At the HSE06 level, the N–vacancy pair moving on the O sublattice in zircon-type ZrSiO4 (I41/amd) (charge state +1) (remark: In r2SCAN a form with the empty site further from the guest, or the host further rearranged, lies up to 0.5 eV below the lowest compact form; The r2SCAN search in 96 sites also met a path whose top is at only about 1.8 eV) shows a migration barrier (along [1 0 0]) of 2.17 eV and a top of the highest hop in which the guest moves of 2.17 eV. At the HSE06 level, Ca diffusing interstitially in ordered crystalline IGZO (P2/m) (charge state +2) shows a migration barrier (along [0 1 0]) of 1.44 eV. At the HSE06 level, Cu diffusing interstitially in garnet YAG (charge state +1) (remark: this method missed its lab check) shows a migration barrier (in all three dimensions) of 0.40 eV. According to RPA+ on r2SCAN's orbitals, Ag diffusing interstitially in α-quartz germanium dioxide (charge state +1) (remark: this method missed its lab check) has a migration barrier (along [0 0 1]) of 0.16 eV. According to r²SCAN, O migration by the vacancy mechanism in Y2O3 (bixbyite, charge +2) (remark: not checked against measurements) has a migration barrier (one hop, over the second shortest distance, 2.93 Å) of 1.15 eV. According to r²SCAN, Zn diffusing interstitially in diamond-cubic carbon (charge state 0) (remark: At the lowest form the closed shell isn't the lowest electronic state; In r2SCAN, at the lowest form, the triplet lies only -0.04 eV from the closed shell before it relaxes, and no path was calculated in it) has a migration barrier (along [1 0 -1]) of 2.07 eV. According to r²SCAN, Ti migration by the vacancy mechanism in ZrO2 (monoclinic, on Zr's site, paired with a vacancy of Zr, charge -4) (remark: this method missed its lab check) has a migration barrier (along [0 0 1]) of 2.28 eV. At the r²SCAN level, Hf migration by the interstitial mechanism in InP (F-43m) (zinc-blende, charge +2) shows a migration barrier (in all three dimensions) of 1.31 eV. According to r2SCAN on a learned potential's paths, F diffusing interstitially in Ca5B3O9F (Cm) (ion charge: -1, path: the easiest) has a migration barrier of 0.05 eV. At the HSE06 level, Ag migration by the interstitial mechanism in ZnO (wurtzite, charge +1) (remark: this method missed its lab check) shows a migration barrier (within the (0 0 1) plane) of 0.41 eV. According to r²SCAN, Mg migration by the interstitial mechanism in TiO2 (I41/amd) (anatase, charge +2) has a migration barrier (in all three dimensions) of 0.63 eV. According to RPA+ on r2SCAN's orbitals, F vacancy hopping in fluorite-type strontium fluoride (charge state +1) has a migration barrier (one hop, over the shortest distance, 2.90 Å) of 0.37 eV. At the HSE06 level, La migration by the interstitial mechanism in HfO2 (Pca21) (polar orthorhombic, charge +3) (remark: In r2SCAN a form with the displaced host atom further from the guest, or the host further rearranged, lies up to 0.3 eV below the lowest compact form; The r2SCAN search in 96 sites also met a path whose top is at only about 2.9 eV) shows a migration barrier (along [0 0 1]) of 3.32 eV. According to r2SCAN on a learned potential's paths, Y vacancy hopping in rhombohedral yttrium oxyfluoride (R-3m) (ion charge: 3, path: the easiest) has a migration barrier of 3.24 eV. At the r2SCAN+rVV10 on a learned potential's paths level, Sr vacancy hopping in Ga2PdSr8 (C2/m) (path: the easiest) shows a migration barrier of 0.48 eV. According to r²SCAN, the Co–vacancy pair moving on the Ta sublattice in bcc tantalum (Im-3m) has a migration barrier (in all three dimensions) of 1.65 eV, a top of the highest hop in which the guest moves of 1.65 eV, an activation energy of diffusion of 4.33 eV, a vacancy formation energy of 3.05 eV and a solute-vacancy binding energy (positive if they attract) of 0.36 eV. According to r2SCAN+rVV10 on a learned potential's paths, Te vacancy hopping in mitrofanovite Pt3Te4 (path: the easiest) has a migration barrier of 1.63 eV. At the r2SCAN on a learned potential's paths level, Mg vacancy hopping in SnGa2MgN4 (I-42m) (ion charge: 2, path: the easiest) shows a migration barrier of 4.13 eV. At the r²SCAN level, Ge diffusing interstitially in AlN (aluminum nitride) (charge state 0) shows a migration barrier (within the (0 0 1) plane) of 1.10 eV and a upper bound on the migration barrier (in all three dimensions) of 1.53 eV. At the HSE06 on a learned potential's paths level, Al diffusing interstitially in C54 Al2Ru (path: the easiest) (remark: In the semilocal functional, the barrier in all three directions came out 0.06 eV below that of the easiest path, which can't be so. The two calculations differ in their size corrections or in the hops that they took to DFT, and both are that unsure. HSE06's barrier rests on the same search, and may be as unsure) shows a migration barrier of 0.68 eV. At the RPA+ on r2SCAN's orbitals level, W diffusing interstitially in ordered zinc blende In0.5Ga0.5As (charge state +2, unpaired electrons: 2) (remark: The search reached its limit of time before it had tried every likely hop, so a lower path is likelier than usual; If the spin changes on the way, to 4 unpaired electrons, the barrier in HSE06 could be as low as 0.90 eV) shows a migration barrier (within the (0 0 1) plane) of 1.15 eV. According to r²SCAN, the Sc–vacancy pair moving on the Ga sublattice in GaAs (gallium arsenide) (charge state -3) has a migration barrier (in all three dimensions) of 2.04 eV and a top of the highest hop in which the guest moves of 0.41 eV. At the RPA+ on HSE06's orbitals level, H diffusing interstitially in zircon-type hafnium silicate (charge state +1) (remark: this method missed its lab check) shows a migration barrier (along [0 0 1]) of 0.46 eV. According to r²SCAN, Zn diffusing interstitially in GaN (gallium nitride) (charge state +2) has a migration barrier (within the (0 0 1) plane) of 1.08 eV and a upper bound on the migration barrier (in all three dimensions) of 1.15 eV. According to r2SCAN+rVV10 on a learned potential's paths, Cu vacancy hopping in CuDyBaTe3 (Cmcm) (ion charge: 1, path: the easiest) has a migration barrier of 1.37 eV. According to CCSD(T) embedded in RPA+, B diffusing interstitially in wurtzite beryllium oxide (charge state -1) (remark: this method missed its lab check) has a migration barrier (within the (0 0 1) plane) of 0.99 eV. According to r²SCAN, Zn migration by the interstitial mechanism in BAs (zinc-blende, charge +2) (remark: this method missed its lab check) has a migration barrier (in all three dimensions) of 1.44 eV. According to r²SCAN, Si diffusing interstitially in corundum alumina (charge state 0) (remark: this method missed its lab check) has a migration barrier (within the (0 0 1) plane) of 2.20 eV. According to HSE06, As diffusing interstitially in 4H-silicon carbide (charge state +3) (remark: this method missed its lab check) has a migration barrier (within the (0 0 1) plane) of 2.11 eV. At the r²SCAN level, Sn diffusing interstitially in ordered zinc blende Si0.5Ge0.5 (F-43m) (charge state 0) shows a migration barrier (in all three dimensions) of 1.19 eV. According to HSE06, Ar diffusing interstitially in ZnTe (zinc telluride) (charge state 0) (remark: this method missed its lab check) has a migration barrier (in all three dimensions) of 0.91 eV. At the CCSD(T) embedded in RPA+ level, Cr diffusing interstitially in zinc blende boron nitride (charge state 0) (remark: At the highest saddle the closed shell isn't the lowest electronic state; In earlier runs, with structures that HSE06 relaxed itself, its barrier was 4.14 eV, so r2SCAN's may not suit this or the later methods; It changes RPA+ by unusually much, and no larger region or basis confirmed that; this method missed its lab check) shows a migration barrier (in all three dimensions) of 4.56 eV.